Q: What does HSE06 give for a (100)-oriented surface of CuCsSe (Cmcm) (5.4-Å-thick slab)?
A: The γ_surf is 0.17 J/m^2.

Q: What does PBEsol give for the (110) surface of Cs2TlMnCl6 (Fm-3m) (14.9 Å film)?
A: The γ_surf is 0.16 J/m^2.

Q: What does HSE06 give for the (110) surface of MgHfPtPd (F-43m) (11.4 Å film) (remark: doubtful: it includes the strain energy of another functional's geometry)?
A: The γ_surf is 1.46 J/m^2.

Q: What does HSEsol give for a (11-20)-oriented surface of K₅RbAs₂ (P3m1) (5.8-Å-thick slab) (remark: doubtful: it includes the strain energy of another functional's geometry)?
A: The γ_surf is 0.17 J/m^2.

Q: What does r2SCAN give for a (10-10)-oriented surface of SnIn₂Rh₂ (P-3m1) (3.8-Å-thick slab)?
A: The γ_surf is 1.40 J/m^2.

Q: What does PBEsol give for the (110) surface of MgCuP (F-43m) (10.2 Å film)?
A: The γ_surf is 0.84 J/m^2.

Q: What does r2SCAN give for a (001)-oriented surface of InCuAu₃ (P2₁/c) (8.3-Å-thick slab) (remark: doubtful: it includes the strain energy of another functional's geometry)?
A: The γ_surf is 0.86 J/m^2.

Task: estimate the PET-OMat-S (machine-learned potential) result for a (100)-oriented surface of Mn₂ErGe₂ (I4/mmm) (7.8-Å-thick slab).
Answer: γ_surf 1.62 J/m^2

Q: What does r2SCAN+rVV10 give for the (001) surface of ZrCo4Ge6 (I-42m) (8.5 Å film)?
A: The γ_surf is 1.55 J/m^2.

Q: What does PBEsol give for a (110)-oriented surface of GaCu₂Mn (Fm-3m) (4.1-Å-thick slab)?
A: The γ_surf is 1.53 J/m^2.

Task: estimate the WC result for a (10-10)-oriented surface of AlAgY (P-62m) (18.6-Å-thick slab) (remark: doubtful: it includes the strain energy of another functional's geometry).
Answer: γ_surf 1.52 J/m^2

Q: What does GAM give for the (10-11) surface of Li2CaAg2P2 (R-3m) (10.9 Å film) (remark: doubtful: it includes the strain energy of another functional's geometry)?
A: The γ_surf is 0.66 J/m^2.